Compound; Functional; Remark; Adsorption free energy in the harmonic approximation at 200 °C and 10 Pa [eV]; Adsorption free energy in the harmonic approximation at 300 °C and 10 Pa [eV]; Adsorption free energy in the harmonic approximation at 400 °C and 10 Pa [eV]
CHCOH adsorbed on Ru(10-11); rev-vdW-DF2; this method missed its lab check on binding energies; -2.63; -2.35; -2.08
MoO2I2 on Mo(321); RPBE//rev-vdW-DF2; the same calculation in rev-vdW-DF2 missed its lab check on binding energies; -3.37; -3.08; -2.80
CH3CCH adsorbed on Si-terminated PtSi(011) (axes b < a < c); RPBE//rev-vdW-DF2; the same calculation in rev-vdW-DF2 missed its lab check on binding energies; -0.38; -0.11; 0.15
NH2CH2CH2NH2 adsorbed on Al/Ni-terminated NiAl(110); r2SCAN+rVV10//rev-vdW-DF2; the same calculation in rev-vdW-DF2 missed its lab check on binding energies; -0.29; -0.01; 0.27
I2 adsorbed at the (011) face of IrSi with Si termination (axis convention b < a < c); RPBE//rev-vdW-DF2; "the same calculation in rev-vdW-DF2 missed its lab check on binding energies; some starts fell apart, so it may be short-lived"; 0.60; 0.83; 1.06
atomic F adsorbed on Si-terminated C49-TiSi2(021) (axes a < c < b); rev-vdW-DF2; this method missed its lab check on binding energies; -4.19; -3.98; -3.77
AlCpI2 adsorbed on Al-terminated Al3Ti(110); RPBE//rev-vdW-DF2; "the same calculation in rev-vdW-DF2 missed its lab check on binding energies; some starts fell apart, so it may be short-lived"; 0.38; 0.66; 0.94
adsorbed SiF2 on Ni/Si-terminated NiSi(111); rev-vdW-DF2; "this method missed its lab check on binding energies; some starts fell apart, so it may be short-lived"; -0.79; -0.53; -0.28
HF adsorbed on Rh(211); rev-vdW-DF2; this method missed its lab check on binding energies; 0.61; 0.81; 1.00
CH3Cl adsorbate on the Si termination of HfSi(210) (axis convention b < c < a); optB88-vdW//rev-vdW-DF2; the same calculation in rev-vdW-DF2 missed its lab check on binding energies; 0.28; 0.50; 0.71
adsorbed HI on Co/Si-terminated CoSi(100); rev-vdW-DF2; this method missed its lab check on binding energies; 0.31; 0.53; 0.74
adsorbed CH3CH2CH2CH3 on Al/Rh-terminated RhAl(110); optB88-vdW//rev-vdW-DF2; the same calculation in rev-vdW-DF2 missed its lab check on binding energies; 0.57; 0.80; 1.03